With r2SCAN+rVV10, we obtain for cubic In₃BrF₂ in #224 a total magnetic moment per atom of 0.00 μB per atom.
Calculations on a SiH/MoTeS van der Waals heterostructure with r2SCAN+rVV10 yield an interlayer binding energy of 9.92 meV/Å^2, a d_int of 2.65 Å and an interfacial dipole of -0.0588 eV.
Calculations on the I4₁/amd TiO₂(101)/P3₂21 SiO₂(101̄0) interface with r2SCAN+rVV10 with HSE06 band edges yield a ΔE_v (TiO₂ relative to SiO₂) of 0.366 eV and a ΔE_c (TiO₂ relative to SiO₂) of -3.91 eV.
Calculations on I4₁/amd Mo₂N(101) covered by Im3̄m Cs(110), fit 4 with r2SCAN+rVV10 yield an interface separation energy of 0.965 J/m^2, a d_min (film–substrate) of 3.05 Å and a contact potential difference Φ(Cs) − Φ(Mo₂N) of -1.77 eV.
Calculations on Pmc2₁ AlGaN₂(100) [wurtzite (11-20)] covered by Im3̄m Ta(110), fit 2 with r2SCAN+rVV10 with HSE06 band edges (remark: this method failed a lab check: a barrier's change between two metals on one substrate) yield a φ_Bn of 1.52 eV and a φ_Bp of 2.87 eV.
Calculations on R3̄m BaGeF₆(112̄0) covered by Fm3̄m TiN(100) with r2SCAN+rVV10 yield a d_min (film–substrate) of 2.34 Å and an interfacial dipole of 0.0113 eV.
Calculations on the PbTi₀.₂₅Ge₀.₇₅O₃–CaSnO₃ heterointerface on SrTiO₃(001) with a dielectric-dependent hybrid + spin-orbit coupling yield a ΔE_v (PbTi₀.₂₅Ge₀.₇₅O₃ relative to CaSnO₃) of 1.70 eV, a calculated energy gap of PbTi₀.₂₅Ge₀.₇₅O₃ of 2.62 eV and a calculated energy gap of CaSnO₃ of 5.19 eV.
Calculations on tetragonal NaMgZnAlS₄ in #112 with r2SCAN yield a density ρ of 2.54 g/cm³ and a cohesive energy (E_coh) of 3.79 eV per atom.
Calculations on an AuSi/a-Al₂O₃ stack with r2SCAN (remark: a learned potential made the glass) yield a vacuum WF of the gate electrode with the dielectric removed of 4.82 eV and an unrelaxed work of separation of 1.36 J/m^2.
Calculations on the R3̄c AlF₃(101̄1)/Cmc2₁ Ge₂ON₂(110) interface, fit 2 with r2SCAN+rVV10 with HSE06 band edges yield a ΔE_v (AlF₃ relative to Ge₂ON₂) of -3.22 eV and a ΔE_c (AlF₃ relative to Ge₂ON₂) of 3.07 eV.
Calculations on Fm3̄m LiI(100) covered by Fm3̄m LiF(100), fit 2 with r2SCAN+rVV10 yield an interface separation energy of 0.279 J/m^2, a d_min (film–substrate) of 1.91 Å and an interfacial dipole of -1.09 eV.
With r2SCAN+rVV10 with HSE06 band edges, we obtain for Pnma CoB(110) on P42/mnm SnO2(100) (remark: this method failed a lab check: a barrier's change between two metals on one substrate) a φ_Bn of -0.232 eV and a φ_Bp of 3.08 eV.
Calculations on Al/InGaAs₂(110) with r2SCAN with HSE06 band edges (remark: this method failed a lab check: a barrier's change between two contacts on one III–V crystal; this method failed a lab check: a barrier's change between two nitrides or other such compounds on Si or Ge) yield a φ_Bn of -0.0682 eV and a φ_Bp of 0.587 eV.
Calculations on Fm3̄m LiBr(100) covered by Fd3̄m SrPd₂(100) with r2SCAN+rVV10 with HSE06 band edges (remark: this method failed a lab check: a barrier's change between two metals on one substrate) yield a φ_Bn of 2.23 eV and a φ_Bp of 3.90 eV.
Calculations on the interface between TiN(001) and Sr-terminated SrZrO₃(101) with r2SCAN+rVV10 (remark: this method failed a lab check: a work of adhesion's change between two substrates) yield a work of interfacial separation per unit area of 1.00 J/m^2, a W_ad (capped at 2γ_metal) of 1.00 J/m^2 and an equilibrium wetting angle θ_eq of 116 degrees.
With r2SCAN+rVV10 with HSE06 band edges, we obtain for Fm-3m PbF2(110) on F-43m GaAs(110) a ΔE_v (PbF₂ relative to GaAs) of -3.35 eV and a ΔE_c (PbF₂ relative to GaAs) of 0.776 eV.
With r2SCAN+rVV10 with HSE06 band edges, we obtain for Fm-3m KCl(100) on Fm-3m LiI(100) a ΔE_v (KCl relative to LiI) of -2.87 eV and a ΔE_c (KCl relative to LiI) of -1.24 eV.
Calculations on Fm-3m Co2FeAl(111) on C2/c Y2SiO5(10-1) with r2SCAN+rVV10 with HSE06 band edges (remark: this method failed a lab check: a barrier's change between two metals on one substrate) yield a φ_Bn of 2.03 eV and a φ_Bp of 4.53 eV.
Calculations on Fd3̄m MgSc₂S₄(110) covered by F4̄3m ZnS(110) with r2SCAN+rVV10 yield an interface separation energy of 0.628 J/m^2, a d_min (film–substrate) of 2.28 Å and an interfacial dipole of 0.422 eV.
Calculations on the F4̄3m ZnS(100)/Pnma GdScO₃(100) interface, fit 2 with r2SCAN+rVV10 with HSE06 band edges (remark: 4f levels left out) yield a ΔE_v (ZnS relative to GdScO₃) of 1.80 eV and a ΔE_c (ZnS relative to GdScO₃) of -1.08 eV.
Calculations on Cmcm ScGe(001) on P63mc AlN(10-10) with r2SCAN+rVV10 (remark: this method failed a lab check: work of separation) yield an interface separation energy of 2.54 J/m^2.
Calculations on Ce(001) on YF3(001) (β-YF3 structure) with r2SCAN+rVV10 (remark: this method failed a lab check: a work of adhesion's change between two substrates) yield a work of interfacial separation per unit area of 1.05 J/m^2, a W_ad (capped at 2γ_metal) of 1.05 J/m^2 and an equilibrium wetting angle θ_eq of 106 degrees.
Calculations on the Fm3̄m BaF₂(111)/Fm3̄m K₂PdCl₆(111) interface with r2SCAN+rVV10 with HSE06 band edges yield a ΔE_v (BaF₂ relative to K₂PdCl₆) of -1.36 eV and a ΔE_c (BaF₂ relative to K₂PdCl₆) of 5.34 eV.
With r2SCAN+rVV10 with HSE06 band edges, we obtain for the P4/nmm CaHI(001)/R3̄m Ba₃P₂O₈(0001) interface a ΔE_v (CaHI relative to Ba₃P₂O₈) of -0.974 eV and a ΔE_c (CaHI relative to Ba₃P₂O₈) of -4.12 eV.
With r2SCANh, we obtain for tetragonal Rb₂K₂Ge₉ in #107 a cell volume per atom of 32.0 Å^3/atom.
With r2SCAN+rVV10, we obtain for Fm-3m Ni(100) on Pm-3m SrTiO3(100) a d_min (film–substrate) of 1.95 Å and an interfacial dipole of 0.896 eV.
With HSE06 + spin-orbit coupling, we obtain for the In₀.₉₃₇₅Ga₀.₀₆₂₅As–In₀.₃₁₂₅Al₀.₆₈₇₅As₀.₇₅Sb₀.₂₅ heterointerface on GaSb(001) a ΔE_c (In₀.₃₁₂₅Al₀.₆₈₇₅As₀.₇₅Sb₀.₂₅ relative to In₀.₉₃₇₅Ga₀.₀₆₂₅As) of 0.903 eV, a ΔE_v (In₀.₉₃₇₅Ga₀.₀₆₂₅As relative to In₀.₃₁₂₅Al₀.₆₈₇₅As₀.₇₅Sb₀.₂₅) of -0.0395 eV, a calculated energy gap of In₀.₉₃₇₅Ga₀.₀₆₂₅As of 0.241 eV and a calculated energy gap of In₀.₃₁₂₅Al₀.₆₈₇₅As₀.₇₅Sb₀.₂₅ of 1.10 eV.
With r2SCAN+rVV10, we obtain for I4/mmm WSi₂(110) covered by Pm3̄m ZrRu(111) an interface separation energy of 4.90 J/m^2, a d_min (film–substrate) of 2.37 Å and a contact potential difference Φ(ZrRu) − Φ(WSi₂) of -0.253 eV.
With r2SCAN+rVV10, we obtain for the interface between Cr(110) and Nb-terminated Nb₂AlC(0001) a work of interfacial separation per unit area of 4.58 J/m^2, a W_ad (capped at 2γ_metal) of 4.58 J/m^2 and a metal–substrate distance of 2.42 Å.
Calculations on Ti2Cr3Ge in P63/mmc with r2SCAN yield a bulk modulus B_0 of 123 GPa.
Calculations on tetragonal Y₄HfC₉ in #139 with r2SCAN yield a shear modulus of 54 GPa and a Young's modulus of 143 GPa.
With r2SCAN, we obtain for the (100) surface of CuInTiTe3 in P21/m an E_surf of 0.18 J/m^2.